{"formula": "Y₄InSe₃", "sg": "I4/mmm", "xc": "r²SCAN", "E_form [eV atom⁻¹]": -1.70}